DFT results

According to r2SCAN+rVV10, the band of the antisymmetric C-H stretch of CH3 bonded to C (8 modes per cell) at the reacting site after the step O-SiMe3* + [AlMe2(OiPr)]2 → O-Al2Me3(OiPr)2* + SiMe4 (earlier: SiMe3(NMe2) binds at O-H and loses NMe2 as HNMe2) on Q³ α-cristobalite SiO2(101) surface (4.9 SiOH nm⁻²) (1.6 nm² cell) (remark: the product may have lower forms) has a mean bond length ⟨r⟩ of the stretching bonds of 1.093 angstrom and an interatomic force constant along the bond axis, from the Cartesian Hessian of 30.0 eV/Å².